Computed values

## monoclinic Mg4Zn3CdSe8 (space group C2, monoclinic), under uniaxial strain of +4.5% in the [001] direction, other dimensions fixed
r²SCAN results
electron effective mass m*: 0.17 m_0

## O1-NiO2 (space group P-3m1, trigonal), uniaxially strained by -1.5% along [0001]
HSE06+D3 results
electron effective mass m*: 0.84 m_0